First-principles data

r2SCANh predicts that zinc-blende SiGe (F-43m) has a calculated bandgap energy of 1.20 eV. In experiments on Si0.5Ge0.5 (alloy, amorphous), the optical gap is 1.43 eV (film, hydrogenated a-Si,Ge:H, about 50 at.% Ge, magnetron sputtered, Tauc plot).

PBEsol+DMFT predicts that TaNbC2 (Pmmn) has a largest persistent d-electron local moment in the paramagnet of 0.039 μB, a largest instantaneous d-electron local moment of 1.655 μB and a m*/m_band of 1.034.

PBEsol+D3(BJ) gives LiCa2AgBr6 (R3) (remark: doubtful) a hole effective mass m_h* harmonically averaged over directions of 2.715 m₀.

r2SCAN meta-GGA predicts that Zn4SSe3 (Cm) (ε_biax = -1.5% in the (001) plane) has a cell volume per atom of 21.6 A^3/atom.

GGA-PBEsol gives KInSi2O6 (C2/c) an E_f of -2.45 eV/atom.

vdW-DF3-opt1 predicts that CuZnGe (F-43m) (remark: without LO-TO splitting) has a maximum zone-center phonon frequency (no LO-TO splitting) of 206 cm-1.

r2SCAN meta-GGA gives YNiSi (P-6m2) (remark: doubtful: it relaxed to a cell whose proportions differ from the given one's by over 8%; without LO-TO splitting) a maximum zone-center phonon frequency (no LO-TO splitting) of 368 cm-1.

r2SCAN-L gives LaHgHfBi3 (P21/m) an electronic DOS in a window of about ±0.4 eV centered on the Fermi energy of 0.382 states/eV per atom.

PET-OMat-S+D3(BJ) (machine-learned potential) gives Cd4ZnHgSe6 (P1) a transverse wave speed c_T in a polycrystalline solid of 1.627 km/s and a Debye temperature derived from elastic moduli of 180.2 K.

GGA-PBEsol predicts that YScN2 (Pmmn) (ε_biax = -0.75% in the (001) plane) has a cell volume per atom of 12.6 A^3/atom.

HSE06 hybrid DFT gives LaZnAl3 (I-4m2) an electronic DOS in a window of about ±0.2 eV centered on the Fermi energy of 0.198 states/eV per atom.

GGA-PBEsol gives CuPt3 (P4/mmm) a cell volume per atom of 14.1 A^3/atom.